Calculated properties

crystal	space group	case	measured	method	energy of formation [eV/atom]
MoS3	P21/m	no spin	MoS3 (phase not stated): formation enthalpy = -0.663 eV/atom (298 K)	r²SCAN+rVV10	-0.43
hexagonal Lu2Os2I	P-6m2, No. 187	-	-	DFT-r2SCAN	-0.55
rhombohedral B2SeS	R3m, No. 160	-	-	rev-vdW-DF2	-0.27
monoclinic AlBO3 (aluminum orthoborate)	P21/c, No. 14	-	-	DFT-r2SCAN	-2.92